Ba2CuTeO6 [I4/mmm, No. 139] | r2SCAN | mass per unit volume: 6.85 g/cm³ | decomposition energy ΔE_d (compound minus competing phases): 7 meV/atom | cohesive energy per atom: 4.73 eV per atom
AlOF [I4/mmm, No. 139] | r2SCAN | mass per unit volume: 3.42 g/cm³ | decomposition energy ΔE_d (compound minus competing phases): 32 meV/atom | cohesive energy per atom: 5.96 eV per atom
YZnPO [P6_3mc, No. 186] | r2SCAN | mass per unit volume: 5.06 g/cm³ | decomposition energy ΔE_d (compound minus competing phases): 14 meV/atom | cohesive energy per atom: 5.02 eV per atom
CuMnCl4 [I-4m2, No. 119] | r²SCAN+U | mass per unit volume: 3.23 g/cm³ | N(E_F): 0.179 per eV per atom
cubic RbMnCl3 | r²SCAN+U | mass per unit volume: 3.14 g/cm³ | decomposition energy ΔE_d (compound minus competing phases): -7 meV/atom [lab value: RbMnCl3 (hexagonal, P63/mmc): density = 3.11 g/cm³ (single crystal)]
BaFe2O4 [P6322] | r2SCAN | mass per unit volume: 4.63 g/cm³ | cohesive energy per atom: 5.40 eV per atom [lab value: BaFe2O4 (hexagonal, P63/mmc): density = 4.78 g/cm³ (298 K, X-ray)]
Ba3Fe2O5F2 [I4/mmm, No. 139] | r2SCAN | mass per unit volume: 5.97 g/cm³ | decomposition energy ΔE_d (compound minus competing phases): -5 meV/atom | cohesive energy per atom: 5.42 eV per atom
L21 Pd2MnAl | r2SCAN | mass per unit volume: 8.41 g/cm³ | decomposition energy ΔE_d (compound minus competing phases): 17 meV/atom | cohesive energy per atom: 4.47 eV per atom | N(E_F): 0.41 per eV per atom